Computed values

InGaZnO4 (R3m) with Al on 11.1% of the Ga sites (1.4×10²¹ cm⁻³), crystal with Ga and Zn in separate layers, periodic array of neutral dopants, at the undoped r2SCAN lattice, no spin-orbit coupling by r2SCAN meta-GGA (remark: not checked against measurements) → calculated undoped host band gap 1.749 eV, calculated bandgap from the top of the filled bands to the bottom of the empty bands in the doped cell, on the sampled k-mesh 1.801 eV
InGaZnO4 (space group P2/m), hafnium–vacancy defect pair (Hf_In–Va_In), Ga and Zn ordered in rows, charge -1, spin 1/2, on the In site with 6 O at a mean 2.19 Å and the In site with 6 O at a mean 2.19 Å, about C1 symmetry, nucleus: Hf with 6 O at 1.96 to 2.25 Å, part of the defect, 5.24 Å from the atom with the most spin by DD-PBE0 on HSE06 geometries → Voronoi spin population of the atom 0.000 electrons
TaAs (space group I41md), free-standing 0.59 nm thick (001) film, 4 atomic layers, unlike faces with the top one Ta-terminated, 300 K, current along the more conductive in-plane <100> axis by RPBE on rescaled r²SCAN geometries (remark: not checked against measurements) → ballistic conductance per unit width G/W 4.70 G₀/nm, Sharvin conductance per unit cross section GSh/A 0.615 ×10¹⁵ S/m², ballistic G/A as a fraction of the bulk value 15.2, relative conductivity σ/σ_bulk (constant-τ approximation, same τ for both) 10.8, majority-spin fraction of the ballistic conductance 61 %
amorphous In-Zn oxide (In:Zn = 1:3), Zn atom (bonded to 5 O; to 4 O without the defect; 3.70 Å from the defect) at interstitial H (charge -1; as H on metal; nearest metals Zn at 1.6 Å, Zn at 1.9 Å, In at 2.7 Å, Zn at 2.9 Å and Zn at 2.9 Å) by HSE06 on r²SCAN geometries (remark: such values missed their lab check; a learned potential made the glass; usually not the lowest form at this charge; includes a lasting rearrangement of the glass) → C_Q (e²qQ/h) of ⁶⁷Zn -24.3 MHz
rock-salt TiN (space group Fm-3m), O on N's site by DFT (PBEsol) (remark: not checked against measurements) → isotropic elastic dipole (positive for lattice expansion) 1.6 eV
adsorbed Al(CH3)BrCl on Al-terminated Al3Ta(110) by detailed balance with unit sticking on optB88-vdW//rev-vdW-DF2 (remark: the same calculation in rev-vdW-DF2 missed its lab check on binding energies) → log10 of the rate constant for desorption in s⁻¹ at 200 °C -3.5, log10 of the rate constant for desorption in s⁻¹ at 300 °C 0.1, log10 of the rate constant for desorption in s⁻¹ at 400 °C 2.6
decomposition of surface-bound CH3NHCH to surface-bound CH3NHC and hydrogen adatom on Ir(111) by harmonic transition-state theory on r²SCAN+rVV10//rev-vdW-DF2 (remark: the same calculation in rev-vdW-DF2 missed its lab check on barriers) → log10 of the rate constant of the forward reaction in s⁻¹ at 200 °C 7.2, log10 of the rate constant of the forward reaction in s⁻¹ at 300 °C 8.3, log10 of the rate constant of the forward reaction in s⁻¹ at 400 °C 9.1, log10(k_rev/s⁻¹) at 300 °C, per site at unit coverages 2.8
Ge–Si bond oxidation in Ge(GeH3)2(OH)-SiH3 (SiGe cluster model) by aqueous H2O2, microsolvated by 3 additional H2O, c(etchant) = 1 mol/L, oxidation in multiple steps by PBE0-D3(BJ)/SMD//B3LYP-D4 (remark: this method missed its lab check) → Gibbs energy change ΔG for forming the prereaction complex from the separated reactants at 25 °C 16.7 kJ mol⁻¹, free energy of activation from the separated reactants to the first transition state at 25 °C (Si–O bond formation with 2 hydrogen transfers) 73.8 kJ mol⁻¹, Gibbs free energy of the intermediate (bond intact) relative to the separated reactants at 25 °C 56.2 kJ mol⁻¹, Gibbs energy of the second transition state relative to the separated reactants (Ge-O forms, Ge-Si breaks, O-O breaks and 2 H transfers, 25 °C) 86.2 kJ/mol, Gibbs free energy of the product complex relative to the separated reactants at 25 °C -410.9 kJ mol⁻¹
gas-phase formation of ScBr2Cl and Al(CH3)2Br from ScBr3 and Al(CH3)2Cl via ligand exchange by collision-limit rate theory on PW6B95-D3(BJ)//ωB97X-D3(BJ) (remark: not checked against measurements; no saddle was found, and the real rate may be far lower; the pair may be trapped as a complex) → log10 k∞ at 100 °C (upper limit, k∞ in cm³ molecule⁻¹ s⁻¹) -9.8, log10 k∞ at 200 °C (upper limit, k∞ in cm³ molecule⁻¹ s⁻¹) -9.7, log10 k∞ at 300 °C (upper limit, k∞ in cm³ molecule⁻¹ s⁻¹) -9.7, log10 k∞ at 400 °C (upper limit, k∞ in cm³ molecule⁻¹ s⁻¹) -9.6
IrAl(110)/w-AlN(0001)/IrAl(110) heterostructure under short-circuit boundary conditions, 8 cation planes thick, CsCl-type IrAl strained to fit the film, abrupt single-domain model, polarized from bottom to top, with one N moved from the film's outermost layer into the electrode at the top interface, one per 83 Å², neutral cell, planes counted from the interface that the polarization points away from by r²SCAN+rVV10 (remark: not checked against measurements; the electrode is strained by up to 5.8%) → plane-resolved DOS at E = EF in cation plane no. 1 0.0050 per eV per cation, plane-resolved DOS at E = EF in cation plane no. 2 0.00064 per eV per cation, plane-resolved DOS at E = EF in cation plane no. 3 6.6e-05 per eV per cation, plane-resolved DOS at E = EF in cation plane no. 4 3.8e-05 per eV per cation, plane-resolved DOS at E = EF in cation plane no. 5 0.00017 per eV per cation, plane-resolved DOS at E = EF in cation plane no. 6 0.0022 per eV per cation
P42/nmc-phase ZrO2 whose cation sites are 6.25% Sc and whose O sites are 1.56% vacant, the vacancies compensating the dopant, on a (111) polar-phase template at +2% epitaxial strain, in its own energetically favored orientation, one Zr30Sc2O63 quasirandom configuration by r²SCAN+rVV10 (remark: the tetragonal cell is distorted, and is tetragonal only on average) → effective coordination number of scandium 5.6, mean bond length around Sc 2.105 Å, effective coordination number of zirconium 6.5, mean bond length around Zr 2.149 Å, effective coordination number of oxygen 3.3, mean bond length around O 2.147 Å
gas-phase dissociation MePO3H2 → PO(OH)2 + CH3, parent molecule: methylphosphonic acid by r²SCAN-D4//ωB97X-D3(BJ) (remark: not checked against measurements) → energy required to break the bond at T = 0 K 3.61 eV
gaseous SiBr3, name: tribromosilyl radical by r²SCAN-D4//ωB97X-D3(BJ) (remark: not checked against measurements) → vertical ionization energy 8.71 eV, vertical EA 1.95 eV, EA (adiabatic) 2.90 eV, vertical photodetachment energy of the anion 3.58 eV
hydroxylated monoclinic HfO2(-111), with 2.3 terminal OH and 2.3 bridging OH per nm², Hf atom (in C4H12HfN2; bonded to 2 N, and to 4 O of the surface) of the adsorbed product of the step O-H* + O-Hf(NMe2)3* → (O)2Hf(NMe2)2* + HNMe2 (earlier: Hf(NMe2)4 binds at O-H and loses NMe2 as HNMe2), coverage 0.76 per nm² by PBEsol ΔSCF on r²SCAN+rVV10 geometries (remark: its lab check passed, but had no case like this; the product may have lower forms; less sure for a transition metal in a compound) → Hf 4f7/2 binding energy shift relative to the substrate peak -0.93 eV
P42/nmc-phase HfO2 whose cation sites are 6.25% Gd and whose O sites are 1.56% vacant, the vacancies compensating the dopant, on a (111) polar-phase template at -1% epitaxial strain, in its own energetically favored orientation, one Hf30Gd2O63 quasirandom configuration by DFT (PBEsol) (remark: the same calculation in r2SCAN+rVV10 missed its lab check; the tetragonal cell is distorted, and is tetragonal only on average) → one third of the trace of the static dielectric tensor at fixed strain 32.5, strain-clamped static relative permittivity normal to the film, c axis at about 55° to the normal 30.1, lowest principal static κ at fixed strain 22.2, intermediate principal static dielectric constant at constant strain 34.4, largest eigenvalue of the static dielectric tensor at fixed strain 40.8
amorphous HfO2 between TiN(001) electrodes with 5.2 more O per nm², N atom (bonded to 5 Ti at 2.07 to 2.18 Å; 2.7 Å from the defect's centre; in the electrode's outer plane) at Ti on Hf's site (2.6 Å into the amorphous HfO2 from the electrode's outer plane) in a stack by PBEsol ΔSCF on r²SCAN geometries (remark: atoms' shifts narrowly missed their lab check; one small model of the interface; the stack has a lower, rebuilt form) → defect-induced shift in the N 1s binding energy of the same atom -0.06 eV, initial-state part of the defect-induced N 1s BE shift (same atom, with vs. without the defect) -0.04 eV, final-state contribution to the N 1s core-level shift relative to the same atom without the defect -0.02 eV
gaseous Fe(CO)3, name: tricarbonyliron by ωB97X-D3(BJ) → distance from the Fe centre to the nearest ligand C atom 1.821 Å, largest Fe–C separation between centre and ligand 1.862 Å, smallest angle subtended at iron by two bonded carbon atoms 101 °, maximum bond angle θ(C-Fe-C) 157 °
clean Cu(111), reaction [C4H9O3P]H* + RuCp2 → [C4H9O3P]Ru(C5H5)* + CpH (RuCp2 = bis(cyclopentadienyl)ruthenium) at a full inhibitor layer of butylphosphonic acid (bound by BuPO3H2 → PC4H10O3* + ½ H2; 5.4 per nm²), less one molecule per cell,, 1.48 nm² surface unit cell, gas-phase pressure of 10 Pa by transition-state theory on optB88-vdW//r²SCAN+rVV10 (remark: not checked against measurements; a higher saddle may lie on the way; from a constrained structure, not a true saddle; the reference layer relaxed to a lower form; with estimated vibrations) → Arrhenius activation energy of the reaction from the adsorbed state at 250 °C 3.20 eV, log10 of the surface reaction rate constant relative to the adsorbed state, k in s⁻¹, T = 250 °C -18.1, log10(k_−1/s⁻¹) for the reverse step at 250 °C 3.7, log10 of the forward turnover frequency in s⁻¹ at 250 °C, neglecting the reverse reaction -25.2
(CH3)3SiCl* on an otherwise adsorbate-free Ru(0001) facet, molecular adsorbate, areal density 0.99 nm⁻² by vdW-DF2 (remark: at best metastable, as a reacted form is lower in r2SCAN+rVV10) → minimum Cl-Ru distance between adsorbate Cl and surface Ru 2.86 Å
H/Ge(100)-(2×1) with H-Ge-Ge-H dimers, etch step (*Ge)2GeF2 + F2(g) → (*Ge)GeF3 + *GeF (F2 breaking the Ge-Ge back bond; once the site has reacted with 1 HF), computational cell spanning 1.28 nm² in the surface plane by r²SCAN+rVV10 → length of the new Ge-F bond in the product (shorter of two) 1.76 Å, length of the new Ge-F bond in the product (longer of two) 1.86 Å
adsorbed CH3CH2CH2 on Si-terminated NbSi2(10-12) by rev-vdW-DF2 (remark: this method missed its lab check) → E_f (vs. CH4(g), H2(g)) 1.07 eV
methylated amorphous SiO2 (a model of SiOCH), with 2.8 Si-CH3 and 1.4 OH per nm², reaction O-H* + Ta(NMe2)5 → O-Ta(NMe2)4* + HNMe2 (Ta(NMe2)5 = pentakis(dimethylamido)tantalum) at a full inhibitor layer of acetic acid (bound by AcOH + OH* → C2H3O2* + H2O; 0.7 per nm²), 1.45 nm² cell, gas at 10 Pa by transition-state theory on r²SCAN+rVV10 (remark: not checked against measurements; one patch of a glass that a learned potential made; the slab may have a lower form; with estimated vibrations) → base-10 logarithm of the per-site net rate in s⁻¹ at 150 °C, assuming no competing reactions -5.8, base-10 logarithm of the per-site net rate in s⁻¹ at 250 °C, assuming no competing reactions -5.0, base-10 logarithm of the per-site net rate in s⁻¹ at 350 °C, assuming no competing reactions -4.5
gas-phase dissociative ionization e⁻ + GaH3(SMe2) → GaH2(SMe2)⁺ + H + 2 e⁻ by B2GP-PLYP-D3(BJ)//ωB97X-D3(BJ) (remark: not checked against measurements) → Eth (thermochemical, 0 K) 8.89 eV
adsorbed Si atom on Ni/Si-terminated NiSi(010) (MnP type), ideal, unreconstructed surface by RPBE + transition-state theory with r²SCAN vibrations (remark: the same calculation in r2SCAN missed its lab check on pure metals' adatoms; its lowest form is Si on Ni's site plus Ni adatom; this ideal face wouldn't be stable in equilibrium) → log10 D_defect (cm²/s) at 300 °C, ⊥ [100] -8.7